Calculated properties

## AgPSe (space group Pnma, No. 62)
HSE06 hybrid DFT results
remark: doubtful: it includes the strain energy of another functional's geometry
ΔEf: -0.10 eV/atom

## InCrO3 (space group R-3, No. 148)
r2SCAN meta-GGA results
cell length a: 5.237 Å
c-axis lattice parameter: 14.13 Å

## Gd3CuO6 (space group P-1, No. 2), (110) surface, 5.9 Å thick film
HSE06 hybrid DFT results
remark: doubtful: the cells may differ in a second way, such as a distortion that only some of them made, so their differences needn't come from the stated change
calculated band gap: 2.27 eV

## Rb2KRhCl6 (space group P-3m1, No. 164), (10-10) surface, 12.1 Å thick film
GGA-PBEsol results
electron affinity (EA): 3.26 eV

## GeSiC (space group I41md, No. 109), (110) surface, 5.9 Å thick film
PET-MAD-S 1.6 (machine-learned potential) results
specific surface energy: 1.93 J/m²

## Na2AgAsS4 (space group Pmn21, No. 31)
HSE06 hybrid DFT results
optical transition energy (median): 7.250 eV

## SrGaAlS4 (space group P4/nbm, No. 125)
LAK results
calculated Eg^dir: 3.776 eV

## NiCuIn4 (space group P4/mmm, No. 123), (101) surface, 10.7 Å thick film
r2SCAN meta-GGA results
remark: doubtful
DOS near EF (about ±0.2 eV): 0.457 states/eV per atom